When a P-substituted Si dangling bond back-bonded to two C and one N near the interface between nitrided SiO2 and 4H-SiC(11-20) (4H-SiC side, 0.7 Å from interface no. 2) is calculated with HSE06 (remark: one site in one model; this method missed its lab check), the isotropic P-31 hyperfine coupling of the atom with the most spin (charge state +1) is 1171.2 MHz.